compound & symmetry & system & functional & remark & result \\
\hline
ruthenium aluminide & Pm$\bar{3}$m & Nb$_{Ru}$, rich limits set by the pure elements or spontaneous vacancies, ignoring other compounds & optB86b-vdW on r2SCAN geometries & not checked against measurements & solution energy of Nb under Ru-rich conditions, relative to bulk Nb 0.67 eV; solution energy of Nb under Al-rich conditions, relative to bulk Nb -0.59 eV \\
an extra Mg atom in hydrogenated amorphous carbon (a-C:H) with 36% H & - & charge 0, mean over cells' lowest sites & HSE06 on r2SCAN geometries & not checked against measurements; the glass is a bond-switching model; the glass settled further in some cells & E$_{sol}$ vs. isolated Mg atom -0.15 eV \\
Mg_i in amorphous La$_{2}$O$_{3}$ & - & charge +2, Fermi level at mid-gap, mean over cells' lowest sites & DFT (r2SCAN) & not checked against measurements; a learned potential made the glass; the glass settled further in some cells & heat of solution relative to bulk Mg -3.28 eV; E$_{sol}$ vs. isolated Mg atom -4.99 eV \\
NiSi2 & Fm-3m & interstitial Be & optB86b-vdW on r2SCAN geometries & not checked against measurements & dissolution energy of Be, referenced to bulk Be 2.40 eV \\
ruthenium monosilicide & Pm$\bar{3}$m & Co$_{Si}$ & DFT (r2SCAN) & not checked against measurements; a structure wasn't relaxed in its final electronic state; may not be converged with the cell's size & Co impurity formation energy, referenced to bulk Co and bulk Si 0.85 eV \\
Ta2AlC & P63/mmc & Cl trapped at a vacancy of Al, Cl next to 3 Ta, including the vacancy's formation, Cl taken from HCl with release of H2, removed Al referred to the pure element & DFT (r2SCAN) & not checked against measurements & E$_{sol}$ (no ZPE) 3.66 eV; solution energy E$_{sol}$ including zero-point energy 3.67 eV \\
Ru$_{2}$Al$_{3}$ & I4/mmm & Sc$_{Al}$, the lowest of the inequivalent sites, rich limits set by the pure elements or spontaneous vacancies, ignoring other compounds & DFT (r2SCAN) & not checked against measurements & solution energy of Sc under Ru-rich conditions, relative to bulk Sc -1.18 eV; solution energy of Sc under Al-rich conditions, relative to bulk Sc 0.10 eV \\
palladium & Fm$\bar{3}$m & Ar$_{i}$, most stable site, Ar taken from Ar gas & r2SCAN+rVV10 on rescaled r2SCAN geometries & not checked against measurements; run without spin, though r2SCAN would give the crystal moments; the small cell strains the interstitial, raising its energy & E$_{sol}$ (no ZPE) 8.51 eV; dissolution energy with r2SCAN zero-point correction 8.54 eV \\